Relaxed structures from a DFT study of a free-standing 0.89 nm thick (001) film of Cu3Al (Pmmn); with the a axis shorter than b, 8 atomic layers, both faces Al/Cu-terminated and cut 0.77 Å above the next Cu layer

They can include metastable forms, forms that only their symmetry keeps from distorting, and reference structures, such as a clean host or a free molecule. Many lattices were held, and may come from another functional.

A film (4 Al and 12 Cu atoms), relaxed in PBEsol:
16
Lattice="4.1885 0 0 0 5.1371 0 0 0 22.5" pbc="T T F"
Al 0 0 7.634
Cu 0 2.569 7.685
Cu 2.094 1.282 8.232
Cu 2.094 3.855 8.232
Cu 0 1.285 9.811
Cu 0 3.852 9.811
Cu 2.094 0 10.467
Al 2.094 2.569 10.478
Al 0 0 12.022
Cu 0 2.569 12.033
Cu 2.094 1.283 12.689
Cu 2.094 3.854 12.689
Cu 0 1.287 14.268
Cu 0 3.85 14.268
Cu 2.094 0 14.815
Al 2.094 2.569 14.866

A film (4 Al and 12 Cu atoms), relaxed in r2SCAN:
16
Lattice="4.1885 0 0 0 5.1371 0 0 0 22.5" pbc="T T F"
Al 0 0 7.609
Cu 0 2.569 7.645
Cu 2.094 1.28 8.22
Cu 2.094 3.857 8.22
Cu 0 1.288 9.792
Cu 0 3.85 9.792
Cu 2.094 0 10.469
Al 2.094 2.569 10.486
Al 0 0 12.014
Cu 0 2.569 12.031
Cu 2.094 1.281 12.708
Cu 2.094 3.856 12.708
Cu 0 1.289 14.28
Cu 0 3.849 14.28
Cu 2.094 0 14.855
Al 2.094 2.569 14.891
